| compound | symmetry | method | remark | result |
|---|---|---|---|---|
| InSi | Cmcm | GAM | doubtful | average Fermi velocity 11.07 10⁵ m/s |
| Nb$_{3}$Co$_{2}$In$_{3}$ | P$\bar{6}$2m | r2SCAN meta-GGA | - | enthalpy of formation -0.08 eV per atom |
| Hf$_{2}$WIn | P4/mmm | AM05 | without LO-TO splitting | highest phonon wavenumber at q = 0 (without LO–TO splitting) 172 1/cm |
| AgAuAl$_{2}$S$_{4}$ | I$\bar{4}$ | N12 | - | cell volume per atom 20.4 A^3/atom |